Crystal, Symmetry, Method, Result
Hf6N2O, "P-31m, #162", DFT-r2SCAN, D_calc 13.34 g/cm³; energy above the convex hull of competing phases 26 meV atom⁻¹; crystal binding energy relative to isolated atoms 7.16 eV per atom; density of states at the Fermi level 0.45 per eV per atom
BHo4S3, "Cmmm, #65", anisotropic Eliashberg theory in r2SCAN, "anisotropic Eliashberg T_c (r2SCAN, with any spin-orbit correction) 0.0 K"